transition-state theory with Eckart tunneling on PBE0-D3(BJ)//ωB97X-D3(BJ) predicts that the gas-phase protolysis WO(NH2)2Cl2 + NH3 → WO(NH2)3Cl + HCl (remark: the same calculation in ωB97M-V missed its lab check on rates) has a log10 of the rate constant in cm³ molecule⁻¹ s⁻¹ (100 °C, high-pressure limit) of -17.3, a log10 of the rate constant in cm³ molecule⁻¹ s⁻¹ (200 °C, high-pressure limit) of -16.5, a log10 of the rate constant in cm³ molecule⁻¹ s⁻¹ (300 °C, high-pressure limit) of -16.0 and a log10 of the rate constant in cm³ molecule⁻¹ s⁻¹ (400 °C, high-pressure limit) of -15.5.

HSE06 ΔSCF on r2SCAN+rVV10 geometries predicts that an N atom (in C6H18N3Sn; bonded to 2 C and Sn; one of 2 alike) of the adsorbed product of the step O-H* + Sn(NMe2)4 → O-Sn(NMe2)3* + HNMe2 on hydroxylated wurtzite ZnO(10-10), with 3.0 terminal OH, 3.0 bridging OH and 3.0 H2O per nm² (coverage 0.75 per nm²) (remark: its lab check passed, but had no case like this; the product may have lower forms) has a core-level N 1s binding energy (from the vacuum level of the adsorbate-free surface, calibrated to one measured line) of 402.37 eV.